First-principles data

## americium trichloride [P6₃/m, no. 176], neutral missing Am atom (v_Am), 24-atom cell
PBEsol+U results
net spin magnetic moment per cell: 27.07 μB
highest spin magnetic moment among all atomic sites: 5.650 μB

## Mg2TiO4 [Pbam], neutral Ti vacancy, 28-atom cell
optPBE-vdW results
net spin magnetic moment per cell: 3.938 μB
highest spin magnetic moment among all atomic sites: 0.550 μB

## Cd₄Zn₄S₇Te [Pm, no. 6], neutral missing Cd atom (v_Cd) (site 4 of 4), 32-atom cell
r²SCAN+D3(BJ) results
remark: doubtful: the moment doesn't fit the electron count, so bands are partly filled on this k-mesh
net spin magnetic moment per cell: 1.329 μB
highest spin magnetic moment among all atomic sites: 0.204 μB

## HgGeF₆ [R3̄, no. 148], In at the Hg position (In_Hg), 1 in 4
optB88-vdW results
remark: doubtful
net spin magnetic moment per cell: 0.001 μB
highest spin magnetic moment among all atomic sites: 0.000 μB

## Ca4Al6O13 [I-43m], Sn substituting for Al, 1 in 12
PBEsol results
remark: doubtful: the moment doesn't fit the electron count, so bands are partly filled on this k-mesh
net spin magnetic moment per cell: 0.750 μB
highest spin magnetic moment among all atomic sites: 0.096 μB

## In₆AlAs₂Sb₅ [Cm, no. 8], neutral missing In atom (v_In) (site 3 of 6), 42-atom cell
LDA results
remark: doubtful
net spin magnetic moment per cell: 0.296 μB
highest spin magnetic moment among all atomic sites: 0.050 μB

## Cu₄O₃ [I4₁/amd, no. 141], Cr at the Cu position (Cr_Cu) (2-fold site), 1 in 16
HISS results
net spin magnetic moment per cell: 13 μB

## PNF2 [Cmc21], Sn substituting for P, 1 in 8
SOGGA results
net spin magnetic moment per cell: 0.998 μB
highest spin magnetic moment among all atomic sites: 0.434 μB

## CaPS₃, C at the P position (C_P) in a sheet, 1 in 6
HSE06 results
net spin magnetic moment per cell: 1 μB

## Sr₂RuZnO₆ [C2/m, no. 12], K at the Sr position (K_Sr), 1 in 8
HSE06 results
net spin magnetic moment per cell: 7 μB
highest spin magnetic moment among all atomic sites: 1.155 μB

## MoBr4 [C2/m], neutral Mo vacancy, 30-atom cell
mBEEF results
remark: doubtful: the cell, or its vacuum, may be too small for this result
net spin magnetic moment per cell: 4 μB
highest spin magnetic moment among all atomic sites: 1.026 μB

## Cd₅HgSeTe₅ [P3m1, no. 156], Ga at the Hg position (Ga_Hg), 1 in 4
PBEsol results
remark: doubtful: the moment doesn't fit the electron count, so bands are partly filled on this k-mesh
net spin magnetic moment per cell: 0.555 μB
highest spin magnetic moment among all atomic sites: 0.092 μB

## wolframite-type nickel(II) molybdate [P2/c, no. 13], Sb at the Ni position (Sb_Ni), 1 in 4
AM05 results
net spin magnetic moment per cell: 5 μB
highest spin magnetic moment among all atomic sites: 1.354 μB

## AgAlTe2 [I-42d], Fe substituting for Al, 25% Fe
r²SCAN+rVV10 results
net spin magnetic moment per cell: 5 μB
highest spin magnetic moment among all atomic sites: 3.636 μB

## ZnIrF₆ [R3̄, no. 148], Sb at the Ir position (Sb_Ir), 1 in 4
SOGGA results
net spin magnetic moment per cell: 2 μB
highest spin magnetic moment among all atomic sites: 0.476 μB

## 3R-LaCuO₂, Na at the La position (Na_La), 1 in 8
r2SCAN results
net spin magnetic moment per cell: 1.999 μB
highest spin magnetic moment among all atomic sites: 0.174 μB

## Ca₆ZrSe₈ [Fm3̄m, no. 225], neutral Ca interstitial (Caᵢ), 30-atom cell
LDA results
remark: doubtful
net spin magnetic moment per cell: 0.000 μB

## ordered HfS₀.₆Se₁.₄ [P3m1, no. 156], I at the S position (I_S) (site 1 of 3), 1 in 9
r²SCAN+D3(BJ) results
remark: doubtful: the moment doesn't fit the electron count, so bands are partly filled on this k-mesh
net spin magnetic moment per cell: 0.519 μB
highest spin magnetic moment among all atomic sites: 0.098 μB

## Mg₂GaAl₃O₈ [R3m, no. 160], P at the O position (P_O) (next to 3 Al and 1 Mg), 1 in 32
vdW-DF2 results
net spin magnetic moment per cell: 0.999 μB
highest spin magnetic moment among all atomic sites: 0.326 μB

## PdZnF₄ [I4̄, no. 82], neutral missing Pd atom (v_Pd), 24-atom cell
PBEsol results
remark: doubtful
net spin magnetic moment per cell: 2 μB

## MgHg₂ZnS₄ [R3m, no. 160], Au at the Zn position (Au_Zn), 1 in 4
PBEsol results
remark: doubtful: the moment doesn't fit the electron count, so bands are partly filled on this k-mesh
net spin magnetic moment per cell: 0.555 μB
highest spin magnetic moment among all atomic sites: 0.130 μB

## Sc₂InGaO₆ [R3, no. 146], neutral missing In atom (v_In), 40-atom cell
PBEsol results
net spin magnetic moment per cell: 2.998 μB
highest spin magnetic moment among all atomic sites: 0.414 μB

## beta-indium(II) selenide, Sc at the Se position (Sc_Se), 1 in 16
rVV10 results
remark: doubtful
net spin magnetic moment per cell: 0.111 μB
highest spin magnetic moment among all atomic sites: 0.053 μB

## wurtzite ZnTe [P63mc], Hf substituting for Zn, 1 in 18
PBEsol results
remark: doubtful: the moment doesn't fit the electron count, so bands are partly filled on this k-mesh
net spin magnetic moment per cell: 1.5 μB
highest spin magnetic moment among all atomic sites: 0.684 μB